First-principles data

NaEuZn2 (P4/mmm), at 1 GPa by WC => computed energy band gap 0.0 eV
AgAuCd4Li2 (R3m) by GGA-PBE => computed energy band gap 0.0 eV
ordered SnSe1.25S0.75 (Cm), uniaxial [100] strain of -0.5% by HSE06@PBE => computed lowest direct bandgap 1.059 eV
Ga4S2SeTe, two-dimensional (2D) nanosheet by r²SCAN (remark: doubtful) => electron affinity 3.7 eV
PdPtSi (P4/nmm) by GGA-PBE => crystallographic density Dx 11.58 g/cc, average nearest-neighbor distance ⟨dNN⟩ 2.485 Å
NbScSi4 (I4/mmm) by GGA-PBEsol => E_f -0.2 eV/atom
CGaNb2 MAX phase (P6_3/mmc) by PET-OMAD-S (machine-learned potential) => volume 14 Å³/atom
BInP2 (P-4m2) by GGA-PBEsol (remark: without LO-TO splitting) => highest-frequency Γ mode without LO–TO splitting 639 cm-1
AlB2N3 (Cmc2_1), under 8 GPa by r²SCAN (remark: doubtful) => directional harmonic mean hole mass ⟨1/mh*⟩⁻¹ 1.078 m₀
ordered WS0.25Se1.75 (Pm), +1.2% [010]/[001] shear strain by GFN1-xTB (tight binding) (remark: doubtful) => electron band mass 0.58 m₀
AsBiGaIn (Pmm2) by LDA (VWN) (remark: doubtful) => density of electronic states g(E) within roughly 0.2 eV on either side of the Fermi level 0.094 states/eV per atom
Br4CuSc (C2/m) by MACE-MPA-0+D3(BJ) (machine-learned potential) (remark: without LO-TO splitting) => highest-frequency Γ mode without LO–TO splitting 265 cm-1
TiVC2 (P4/mmm) by LDA => volume 9 Å³/atom
MnS2Se2V (P-6m2) by PBE+D3(BJ) (remark: not the ground state) => magnetization M 0.3 Bohr magnetons per atom
HfO9Pb3TiZr (P3m1), ε_biax = +2% in the (0001) plane by PBE0 => computed lowest direct bandgap 4.712 eV
Sn2SeTe (P4/mmm) by GGA-PBEsol => volume 29 Å³/atom